Computed values

At the r2SCAN+rVV10 level, BrNNb (space group #166) shows a theoretical electronic band gap of 0.00 eV.
At the r2SCAN0 level, Br6LaRb3 (space group #146) shows a theoretical electronic band gap of 6.80 eV.
At the r2SCAN+U level, KNaCoO3 (space group Cmcm) shows a theoretical electronic band gap of 0.76 eV.
According to r2SCAN+U, CuF6Ni (space group #155) has a theoretical electronic band gap of 0.63 eV.
According to DFT-HSE06, AcCl2H (space group #194) has a theoretical electronic band gap of 5.83 eV.
According to DFT-r2SCAN, BaMnGe (space group P4/nmm) has a theoretical electronic band gap of 0.00 eV.
At the r2SCAN+U level, Sr3Bi2Fe2O9 (space group I4/mmm) shows a theoretical electronic band gap of 0.00 eV.
According to DFT-HSE06, Cl5IPdRb2 (space group #107) has a theoretical electronic band gap of 1.61 eV.
According to DFT-HSE06, BaCd(SO4)2 (space group P-3) has a theoretical electronic band gap of 6.36 eV.
At the DFT-HSE06 level, Cs2F6InTl (space group #225) shows a theoretical electronic band gap of 5.33 eV.
At the DFT-r2SCAN level, Ni16Si7Zr6 G-phase shows a theoretical electronic band gap of 0.00 eV.
At the r2SCAN+rVV10 level, LuOSTl (space group #186) shows a theoretical electronic band gap of 1.88 eV.
At the DD-r2SCANH with spin-orbit coupling level, Cl2Cs2I2Pb (space group #139) shows a theoretical electronic band gap of 3.26 eV. In the lab, it shows an optical gap of 3.01 eV (diffuse reflectance).
According to r2SCANh, LaNaS4 (space group #125) has a theoretical electronic band gap of 2.22 eV.
At the DFT-HSE06 level, Al(CO3)(OH) (space group #4) shows a theoretical electronic band gap of 7.42 eV.
According to DFT-HSE06, BeCd3S4 (space group #31) has a theoretical electronic band gap of 2.79 eV.